Calculated properties

Sb2SeTe2 in R3m, sheet, 2 layers by PW91 => hole mass (harmonic mean over directions) 0.237 m_e